Calculations on the reaction N-H* + SiH2I2 → N-SiHI2* + H2 (first ligand exchange) on β-Si3N4(0001) with 6.0 NH2 and 6.0 NH per nm² (1.50 nm² cell) with HSE06-D3(BJ)//r2SCAN+rVV10 with a ωB97M-V cluster correction (remark: r2SCAN+rVV10 missed its lab check on barriers) yield an E_a (from the adsorbed state) of 1.65 eV, an E_TS relative to the separated reactants of 0.84 eV, a reverse barrier height measured from the adsorbed product state of 2.13 eV and an overall barrier for reaction and desorption, taken as the largest uphill energy difference from any earlier to any later state of 1.65 eV.
Calculations on Co on Rh's site in Rh (space group Fm-3m) with optB86b-vdW on r2SCAN geometries (remark: not checked against measurements) yield an impurity formation energy of Co with μ_Co = E_bulk(Co) of 0.31 eV.
Calculations on an O atom (bonded to 1 In, 1 Ga and 2 Zn at 1.91 to 2.09 Å) in low-density a-InGaZnO4 (ρ = 5.53 g/cm³) (defect-free, quenched sample 4) with HSE06 on r2SCAN geometries (remark: such values missed their lab check; a learned potential made the glass) yield a nuclear quadrupole coupling constant C_Q of ¹⁷O of 2.47 MHz.
With RPBE on rescaled r2SCAN geometries, we obtain for a free-standing (100) nanofilm (thickness 0.49 nm) of Ni2Si (space group Pnma, #62) (12 atomic layers, both faces Ni-terminated and cut 0.63 Å above the next Ni layer) (remark: this method missed its lab check on elements' work functions) a work function Φ of 4.66 eV.
With rev-vdW-DF2, we obtain for Ir grown pseudomorphically on Ta(100) (remark: the same calculation in r2SCAN+rVV10 missed its lab check on wetting) a film growth energy per atom for ML 1 with unstrained bulk metal as the reference (negative sign = wetting) of -1.27 eV, a ΔE per atom for adding monolayer 2 from unstrained bulk metal of 0.99 eV, a ΔE per atom for adding monolayer 3 from unstrained bulk metal of 0.38 eV, a change in surface energy on adding the first monolayer, relative to the bulk metal of -1.87 J/m2, an average energy per atom to desorb the whole first monolayer as free atoms of 8.98 eV and an overlayer-to-subsurface energy difference per atom, E_sub − E_surf, for the first ML capped by one substrate layer of 0.51 eV.
Calculations on GaN:Zn,Ti (25 and 25 cat%, respectively), layered hexagonal structure with the layers fixed flat (stress-free, one quasi-random Ga24Zn12Ti12N48 cell) with r2SCAN+rVV10 yield a mean net Bader charge of Ga of 1.70 e, a mean net Bader charge of Zn of 1.15 e, a mean net Bader charge of Ti of 2.05 e and a mean net Bader charge of N of -1.65 e.
With LAK on r2SCAN geometries, we obtain for an O atom (bonded to 1 In and 3 Zn; 3.00 Å from the defect) at an O vacancy holding two H (charge +2; as one H on metal and a hydroxyl; the missing O was bonded to 1 In, 1 Ga and 2 Zn; nearest metals Ga at 1.8 Å, Zn at 2.1 Å, In at 2.5 Å, Zn at 2.9 Å and Zn at 3.5 Å) in a-In–Ga–Zn–O with cation ratio In:Ga:Zn = 4:2:3 (remark: such values missed their lab check; a learned potential made the glass) a nuclear quadrupole coupling constant C_Q of ¹⁷O of 1.84 MHz.
With r²SCAN, we obtain for the (110) surface of BN (space group F-43m) (19.1 Å slab, relaxed in the 1×1 cell, cut between atomic planes 1.28 Å apart, with B and N outermost on both sides, for the B atom 1.22 Å below the outermost atom) an outward displacement from the ideal bulk position of 0.06 Å, a displacement parallel to the surface from the ideal bulk site of 0.01 Å, a q_Bader of 2.24 e and a shortest B-N interatomic distance of 1.551 Å.
Calculations on an In atom (bonded to 6 O; 3.44 Å from the defect) at interstitial H (charge +1; as a hydroxyl; nearest metals Ga at 2.5 Å, Ga at 2.6 Å, In at 2.7 Å, In at 3.0 Å and In at 3.0 Å) in amorphous In-Ga oxide (In:Ga = 1:1) with r²SCAN (remark: not checked against measurements; a learned potential made the glass; without the cell's charged background, about 0.2 eV higher per unit of positive charge; with the core hole its sign may differ) yield an initial-state In 1s core-level shift (CLS) from the mean In binding energy in the defect-free film of -0.36 eV and an initial-state indium 1s core-electron binding energy minus that of the same atom without the defect of 0.15 eV.
Calculations on the aqueous cleavage of the Si-O bond of Si(OH)-O at a corner of the prism Si6O9, on the edge between its two triangles, whose other corners bear H (a cluster model of SiO2) by OH⁻ (3 further explicit waters, etchant at 1 mol/L, associative path) with ωB97M-V/SMD//B3LYP-D4 (remark: this method missed its lab check; the change with temperature is unreliable) yield a largest free energy barrier at 80 °C measured from the reactants or any preceding minimum of 68.8 kJ mol⁻¹ and a log10 k (Eyring, per bond, k in s⁻¹, 80 °C, 1 M etchant) of 2.7.
Calculations on W grown pseudomorphically on Mo(100) (2 monolayers) with r2SCAN+rVV10 (remark: the slab's magnetism may be an artefact) yield a Φ of 4.23 eV, a shortest distance between the first layer and substrate Mo atoms of 2.76 Å, a net atomic charge from Bader analysis, per first-layer atom of 0.06 e, an abs(m_s) per atom in the topmost layer, Hirshfeld partitioning of 0.08 μB and a top-layer d-band centroid relative to the Fermi energy of 0.24 eV.
Calculations on Al at the Si position adjacent to S at the O position in α-quartz SiO2 (space group P3221, #154) (charge +1, atom: Al with 4 O at 1.68 to 1.96 Å, part of the defect) with HSE06 ΔSCF on r2SCAN geometries (remark: such values missed their lab check, which had only other elements) yield an Al 2p core-level shift with respect to Al_Si in the -1 charge state of 3.86 eV.